Q: What does BEEF-vdW give for Fe9Sn intermetallic (space group P-1, No. 2) (compare: elements)?
A: The formation energy in BEEF-vdW is 0.016 eV per atom and the spread of the formation energy over BEEF-vdW's ensemble is 0.050 eV per atom.

Task: estimate the BEEF-vdW result for V3W2B4C3 (space group P-6m2, No. 187) (compare: mixture).
Answer: formation energy in BEEF-vdW -0.458 eV per atom, spread of the formation energy over BEEF-vdW's ensemble 0.103 eV per atom, spread of the energy above the mixture of its competing phases 32 meV per atom and share of the ensemble in which it lies below the mixture of its competing phases 2 %

Q: What does BEEF-vdW give for the lanthanum aluminum telluride LaAl3Te6 (space group C2/c, No. 15) (compare: mixture)?
A: The formation energy in BEEF-vdW is -0.728 eV per atom, the spread of the formation energy over BEEF-vdW's ensemble is 0.113 eV per atom, the spread of the energy above the mixture of its competing phases is 14 meV per atom and the share of the ensemble in which it lies below the mixture of its competing phases is 14 %.

Q: What does BEEF-vdW give for the scandium chromium arsenide ScCr3As3 (space group R3m, No. 160) (compare: mixture)?
A: The formation energy in BEEF-vdW is -0.323 eV per atom, the spread of the formation energy over BEEF-vdW's ensemble is 0.208 eV per atom, the spread of the energy above the mixture of its competing phases is 68 meV per atom and the share of the ensemble in which it lies below the mixture of its competing phases is 0.00 %.